Calculated properties

Task: estimate the r²SCAN on HSE06 geometries result for the B-B pair (B_{Si}–B_{Si}) in Si₂N₂O (Cmc2₁, No. 36) (charge -1, spin 1/2, about C1 symmetry, nucleus: Si with 1 O at 1.62 Å and 3 N at 1.71 to 1.79 Å, 1.79 Å from the atom with the most spin) (remark: the isotropic part lacks core polarization).
Answer: Fermi-contact hyperfine coupling a for silicon-29 33.4 MHz and ²⁹Si anisotropic hyperfine parameter b (with A∥ = a + 2b) -0.51 MHz

Q: What does rev-vdW-DF2 on r²SCAN+rVV10 geometries give for one Ne atom in ZrSiO₄ in the amorphous state (at one cell's bottleneck, in a ring of 2 Zr, 4 Si and 6 O atoms, centred 1.61 Å from the nearest atom of the undisturbed glass, closest contact Ne to O 2.32 Å) (remark: not checked against measurements; a learned potential made the glass)?
A: The permeation energy barrier ΔE_perm (top of the easiest pathway through the glass, with the free gas as zero) is 1.43 eV and the diffusion barrier (highest point on the lowest-barrier path through the glass, relative to the lowest-energy site) is 1.51 eV.